Calculated properties

Q: What does DFT (PBEsol) give for a (101)-oriented surface of tetragonal VCr4Al (P4/mmm) (10.9 Å film)?
A: The density of states within about 0.2 eV of the Fermi level is 0.918 states/eV per atom, the spin polarisation near the Fermi level is 3.33 % and the largest spin moment on one atom is 0.380 μB.

Q: What does vdW-DF2 give for the (11-20) surface of Nb4GeC2Sb (P-6m2) (6.5 Å film) (remark: doubtful)?
A: The density of states within about 0.2 eV of the Fermi level is 0.585 states/eV per atom.